Simulation summary

- one CO molecule on free-standing graphene with a six-atom hole (one ring), in its physisorption well: HSE06-D3(BJ) on r²SCAN+rVV10 geometries (remark: the molecule can also react with the sheet) size of the largest atomic magnetic moment antiparallel to the main moment, integrated over its PAW sphere 0.58 Bohr magnetons, max. local moment magnitude (PAW sphere) 0.58 Bohr magnetons